Q: What does PBE+D3(BJ) give for SiGeN2O [Cc] (uniaxial strain ∥ [100]: +2%) (remark: doubtful)?
A: The mh* (harmonic average over directions) is 3.621 mₑ.

Task: estimate the GGA-PBEsol result for Mg2CdCaO4 [Cm].
Answer: mh* (harmonic average over directions) 2.478 mₑ, polycrystalline shear modulus in the Voigt-Reuss-Hill approximation 28.54 GPa, polycrystalline Young's modulus (Hill) 78.23 GPa, Poisson's ratio from the Hill-averaged bulk and shear moduli 0.371 and aggregate compressional wave velocity VP 6.002 km s⁻¹

Task: estimate the GFN1-xTB (tight binding) result for rock-salt AgCl [Fm-3m] (uniaxial strain ∥ [110]: +0.75%) (remark: doubtful).
Answer: mh* (harmonic average over directions) 0.938 mₑ

Q: What does GGA-PBEsol give for Hf2ZrSiO8 [Cmmm]?
A: The mh* (harmonic average over directions) is 2.233 mₑ.

Task: estimate the MS2 result for Cs2PbSe3 [C2/m] (remark: doubtful).
Answer: mh* (harmonic average over directions) 0.629 mₑ

Q: What does GGA-PBEsol give for YGa2InN4 [I-4m2] (remark: doubtful: the gap is so narrow that the bands may be inverted)?
A: The mh* (harmonic average over directions) is 0.157 mₑ.

Task: estimate the RPBE result for Zr2Sn3S5Se5 [P3m1].
Answer: mh* (harmonic average over directions) 0.348 mₑ

Task: estimate the r²SCAN result for Li2CdSnS4 [Pmn21] (+3% equibiaxial strain in (010)).
Answer: mh* (harmonic average over directions) 0.702 mₑ, elastic strain energy 8.992 meV atom⁻¹ and average in-plane stress (tensile positive) 2.185 GPa